DFT results

formula; space group; system; functional; remark; result; expt.
PtSnTa2Se8; P3m1; neutral Ta vacancy (site 1 of 2), 36-atom cell, from the pure elements; r²SCAN+D3(BJ); -; defect formation energy 3.38 eV; -
Li3Tl2Br5; C2/m; (010) surface, 6.3 Å film; DFT-LDA; -; electron affinity 3.11 eV; -
LaS2; Immm; -; N12; -; calculated band gap 1.71 eV; -
In₄Ga₂Te₃Se₃; P3m1, no. 156; P_Te defect (site 3 of 3), substitution level 1/9; DFT-LDA; doubtful: it includes the strain energy of another functional's geometry; substitution energy 0.97 eV; -
GeSi3C3Sn; Amm2; (010) surface, 10.3 Å film; r²SCAN+SOC; doubtful; density of states within about 0.2 eV of the Fermi level 0.252 states/eV per atom; -
NiAgCu2In8; C222; Co substituting for Cu (next to 8 In and 2 Ni), 1 in 6; HISS; -; density of states within about 0.4 eV of the Fermi level 0.317 states/eV per atom; -
WMnFeAl(110) slab; F4̄3m, no. 216; slab thickness = 4.1 Å; MACE-MPA-0 (machine-learned potential); -; surface energy 2.27 J/m2; -
LaCuNiGe₂; I4̄m2, no. 119; -; PET-OMat-S (machine-learned potential); -; energy of formation -0.62 eV/atom; -
V₄CrMn; P4/mmm, no. 123; neutral Mn_V defect (next to 1 Cr, 4 Mn and 9 V), cell size N_atoms = 24; mBEEF; -; density of states within about 0.4 eV of the Fermi level 0.822 states/eV per atom; -
MoRu₃Ni₂(010) slab; Amm2, no. 38; slab thickness = 6.7 Å; PET-OMat-S (machine-learned potential); -; surface energy 2.64 J/m2; -
MnFe₂Co₃Ni₆; P2/m, no. 10; -; HSE; -; "density of states within about 0.4 eV of the Fermi level 0.259 states/eV per atom; spin polarisation near the Fermi level -19.48 %; largest spin moment on one atom 3.701 μB"; -
Rb₂AsOF₅; I4mm, no. 107; -; HSE; -; "calculated widest gap near the Fermi level 5.502 eV; calculated gap between filled and empty levels 5.502 eV"; -
ZrPtZn2; F-43m; (110) surface, 6.7 Å film; HSE; -; calculated band gap 0.00 eV; -
GaAl₅P₃As₃; Pm, no. 6; neutral Ga_Al defect (site 2 of 5), cell size N_atoms = 24; PBEsol+D3(BJ); -; "calculated widest gap near the Fermi level 1.227 eV; calculated gap between filled and empty levels 1.227 eV"; -
Cr3Si-type Ti₃Pt; -; Au_Pt defect, substitution level 1/8; r²SCAN+rVV10; -; substitution energy 1.15 eV; -
Y₆CoSn₂; P31m, no. 157; Cd_Sn defect, substitution level 1/6; r²SCAN; -; "lattice constant a 8.487 Å; lattice constant c 3.923 Å; mean distance from the doped site to its 9 nearest neighbours 3.296 Å; change in volume per atom -0.052 %"; -
Sr₃HfAl₂O₉; P3̄m1, no. 164; -; DFT-LDA; -; density of states within about 0.4 eV of the Fermi level 0.567 states/eV per atom; -
K₃CrH₆; Fm3̄m, no. 225; neutral Crᵢ defect, cell size N_atoms = 40; DD-RSH-CAM; -; "calculated gap between filled and empty levels 2.780 eV; net spin moment of the cell 18 μB; largest spin moment on one atom 4.058 μB"; -
MgTiO₃; P1̄, no. 2; -; HISS; -; calculated smallest direct gap 6.235 eV; MgTiO3 (R-3): band gap = 3.7 eV (298 K)
NiCuAg₅Zn; Pmmm, no. 47; -; r²SCAN; -; "density 9.883 g/cm³; mean distance to the nearest neighbour 2.745 Å; lattice constant a 3.806 Å; lattice constant b 5.651 Å; lattice constant c 5.680 Å; mean distance from Cu to its 12 nearest neighbours 2.763 Å"; -
Zr₆ON₃; R3, no. 146; -; HSE; -; calculated band gap 0.00 eV; -
delta-Pd₂Al₃(112̄0) slab; -; slab thickness = 8.4 Å; DFT-LDA; -; work function 4.91 eV; -
ordered Hf₀.₅Zr₁.₅Al; P3̄m1, no. 164; -; GGA-PBEsol; -; "density of states within about 0.4 eV of the Fermi level 0.939 states/eV per atom; shear modulus (Hill average) 59.05 GPa; Young's modulus (Hill average) 150.8 GPa; highest zone-centre vibration of the computed cell 306.7 cm⁻¹; energy of mixing from Zr2Al and Hf2Al in the P63/mmc structure -1.027 meV/atom; Poisson's ratio (Hill average) 0.277"; -
Ca₅Au₄In(110) slab; P4/mmm, no. 123; slab thickness = 10.1 Å; HSE; -; work function 2.90 eV; -